Computed values

At the HSE06 level, manganese replacing gallium (MnGa) in Ga1 In1 O4 Zn1 (space group #10) (Ga and Zn ordered in rows, charge 0, spin 2, about Cs symmetry, nucleus: In with 6 O at 2.14 to 2.25 Å, 3.63 Å from the atom with the most spin, mean of 2 alike) shows a Voronoi spin population of the atom of 0.003 electrons, a net s-electron spin within the atom's projector augmented-wave sphere of 0.001 electrons and a site-projected net spin of p character (PAW sphere) of 0.002 electrons.
According to r2SCAN, fluorine in an interstitial position (F_i) in Al3 Ni2 (space group #164) has a relaxation volume in a 180-site supercell of 6.8 Å3, a d_min(defect–Al) of 1.90 Å and a Bader net charge of the fluorine atom forming the defect of -1.01 e.
According to RPBE, the asymmetric 48.9° grain boundary (1 -4 0)/(-10 -2 7) (Σ51) in CsCl-type OsAl (remark: not checked against measurements; a lower structure may exist) has a GB energy of 1.36 J/m2.
At the r2SCAN+rVV10 level, B on S's site in free-standing monolayer 2H-MoS2 shows a lowest-energy charge state for a mid-gap Fermi level of -1 e.
According to r2SCAN on PBEsol geometries, Ir-site Sc impurity at the edge dislocation (b = 1/2⟨110⟩) in Ir (space group #225) (Burgers vector b = 1/2⟨110⟩, ξ = ⟨112⟩, glide on (111), linear defect density of 1 per 9.4 Å) (remark: this method missed its lab check in other metals) has a segregation energy to the dislocation, sign chosen so that positive means attraction of 1.03 eV.
According to HISS, a missing oxygen atom adjacent to hydrogen in an interstitial position (v_O–H_i) in bixbyite In2O3 (space group #206) (overall spin moment 0 μB when the defect charge is +3, 1 μB when it is +2) (remark: one charge is never the lowest (negative U); the pair isn't bound at some charges; the host also self-traps holes; such values missed their lab check) has an emission linewidth at 0 K for hole capture by the +2 charge state of 0.43 eV.
At the BEEF-vdW on rescaled rev-vdW-DF2 geometries level, Cu substituting for one Al atom at a depth of 2.1 Å in Al/Ru-terminated RuAl(110) (remark: the same calculation in rev-vdW-DF2 missed its lab check on pure metals) shows an E_sub (Cu replacing Al, solid Cu and Al as references) of 2.26 eV and an impurity segregation energy, E(this site) − E(same site type 4.2 Å deep) of 0.02 eV.
At the PBEsol level, the band of the rock of CH3 bonded to Si (mixed with the antisymmetric Si-C stretch of CH3 bonded to Si; the 2nd highest in wavenumber of 3 such; 2 modes per cell) at the reacting site after the step N-H* + SiMe2(NMe2)2 → N-SiMe2(NMe2)* + HNMe2 on β-Si3N4(0001) with 6.0 NH2 and 6.0 NH per nm² (1.5 nm² cell) (remark: not checked against measurements; the product may have lower forms) shows an infrared intensity I⊥ (per cell, field perpendicular to the surface plane) of 9.9 km/mol.
According to r2SCAN+rVV10, a 3-atom tungsten nucleus on the clean TiN(100) surface (lowest-energy flat-lying configuration) has a shortest W-W distance in the cluster of 2.36 Å, a minimum distance to surface N atoms of 1.97 Å, a sum of the Bader charges of the cluster atoms of 0.12 e, a net spin magnetization of the cluster by Hirshfeld partitioning of 1.6 Bohr magnetons and an energy to detach the cluster from the support with its shape held frozen (positive if bound) of 8.40 eV.
According to r2SCAN+rVV10, a top Zn atom (originally bonded to 4 F and 1 O) carrying 1 hfac (the surface has 1 F fewer) on fluorinated wurtzite ZnO(10-10), with 11.9 F per nm² (1.34 nm² cell) (remark: the surface is metastable, as it has a lower form) has a Zn Bader charge of 1.45 e, a net Bader charge of all ligands of -0.70 e, an outward shift of the Zn atom of -0.15 Å, a bond length from the Zn atom to its nearest bonded surface atom of 1.96 Å and a residual coordination number of the Zn atom to the surface of 4.
According to r2SCAN with HSE06 band edges, lead replacing hafnium (PbHf) in Hf1 O4 Zr1 (space group #65) (chemical potentials referenced to the elemental phases) (remark: not checked against measurements) has a formation energy ΔEf with the Fermi level at the center of the bandgap of 8.65 eV and a defect charge state q (EF at midgap) of 0.00 e.
According to HSE06 ΔSCF on r2SCAN+rVV10 geometries, an F atom (bonded to Mo, and to Hf of the surface) of intact adsorbed MoF6 on amorphous HfO2 with 6.7 OH per nm² (coverage 0.84 per nm²) (remark: not checked against measurements; one small patch, and a learned potential made the glass; partly dissociated, with a bond stretched by over 18%; a bond of the surface opens) has a ΔEB(F 1s) relative to Mo-bonded F in MoF6 gas of -4.13 eV.
At the r2SCAN+rVV10 level, interstitial F in trigonal Te (space group P3121) shows a nearest-neighbor F-Te distance (charge state +1) of 2.16 Å and a nearest-neighbor F-Te distance (charge state -1) of 2.40 Å.
At the PBE0-D3(BJ) level, gaseous BMe2Cl shows a B-C bond distance, center to ligand of 1.557 Å, a B-Cl bond distance, center to ligand of 1.772 Å, an intrinsic atomic orbital charge on the central B of 0.34 e and a Bader partial charge on the B centre of 2.02 e.
At the r2SCAN level, an O atom (bonded to 3 Ga at 1.89 to 2.00 Å) in amorphous gallium-zinc oxide (5:1 Ga:Zn) (quenched structure 1, no defects) (remark: such values missed their lab check; a learned potential made the glass) shows an oxygen-17 quadrupolar coupling C_Q of 5.67 MHz and a quadrupole asymmetry parameter η of 0.45.
According to HSE06, monoclinic (P21/c) ZrO2 with Yb on 12.5% of the cation sites and compensating vacancies on 3.12% of the O sites (stress-free, one quasi-random Zr28Yb4O62 cell) (remark: not checked against measurements) has a pseudocubic short-axis length of 5.191 Å, an intermediate pseudocubic lattice parameter of 5.221 Å and a longest pseudocubic lattice constant of 5.335 Å.
At the PBEsol level, Mg-doped, O-deficient tetragonal Hf0.5Zr0.5O2 (P42/nmc) with Mg on 3.12% of cation sites and compensating vacancies on 1.56% of O sites (εxx = εyy = -1% referred to the polar phase's (111) plane, this phase's own lowest-energy orientation, one SQS realization, Zr16Hf15MgO63) (remark: not checked against measurements; the tetragonal cell is distorted, and is tetragonal only on average) shows an orientationally averaged ε∞ of 5.28.
According to ωB97M-V//ωB97X-D3(BJ), the gas-phase ion-pair formation e⁻ + BHEt → BH⁻ + C2H5⁺ + e⁻ (remark: not checked against measurements) has a thermochemical threshold at 0 K of 11.26 eV.
At the r2SCAN+rVV10 level, one He atom in Si4O5N2 (amorphous) (in the ring of 7 Si, 3 N and 4 O forming one cell's limiting constriction, whose centre lies 2.21 Å from the nearest atom of the undistorted network, shortest contact 2.33 Å for He···O) (remark: a learned potential made the glass) shows a hop distance over the barrier of 6.3 Å, a max. net displacement of a matrix atom in the diffusion jump of 0.0 Å, a single-jump Ea from the less stable side (coarser settings) of 0.16 eV and a saddle-point energy of that single hop relative to its lower-energy endpoint (lower-precision settings) of 0.22 eV.
At the rev-vdW-DF2 level, the loss of one H atom from adsorbed CH2CH(CH2)O to the Mo(321) surface, leaving CH2CH(CH)O* and H* shows a C–H distance in the transition state, breaking bond of 1.58 Å, a ν‡ (magnitude of the imaginary frequency, fixed slab) of 1125 1/cm, a net QTAIM charge on the adsorbate in the transition state of -1.74 e and a change in forward activation energy on including zero-point energy of -0.16 eV.
At the rev-vdW-DF2//r2SCAN+rVV10 level, CF on am-SiO2 with a surface OH concentration of 4.1×10¹⁴ cm⁻² (intact molecule, surface coverage 0.69 nm^-2) (remark: the same calculation in r2SCAN+rVV10 missed its lab check; one small patch, and a learned potential made the glass; the surface is metastable, as it has a lower form; at best metastable, as a reacted form is lower in r2SCAN+rVV10) shows an E_ads (negative for stable adsorption) of -0.47 eV.
At the r2SCAN level, an O atom (bonded to 2 In and 1 Ga; 3.99 Å from the defect) at an O vacancy holding two H (charge 0; as two H on metals; the missing O was bonded to 1 In and 3 Zn; nearest metals Zn at 1.9 Å, Zn at 1.9 Å, In at 2.1 Å, Zn at 2.2 Å and In at 3.6 Å) in amorphous In-Ga-Zn-O (In:Ga:Zn = 5:1:6) (remark: not checked against measurements; a learned potential made the glass; with the core hole its sign may differ) shows an initial-state O 1s core-level shift (CLS) from the mean O binding energy in the defect-free film of 0.06 eV and an initial-state chemical shift of the O 1s XPS binding energy from the same atom's defect-free value of 0.11 eV.
At the r2SCAN-D4//ωB97X-D3(BJ) level, the gas-phase reaction e + Cr(CO)5 → CO⁺ + Cr(CO)4 + 2e shows a thermochemical threshold at 0 K of 15.69 eV.
At the PBE0-D3(BJ)/SMD//B3LYP-D4 with no outer waters and a literature proton hydration energy level, the aqueous equilibrium [Sn(H2O)6]⁴⁺ ⇌ [Sn(OH)(H2O)5]³⁺ + H⁺ (remark: the same calculation in ωB97M-V/SMD missed its lab check; the method's mean absolute error on like measurements is 4.1 log units) shows a −log Ka at 25 °C of -15.7.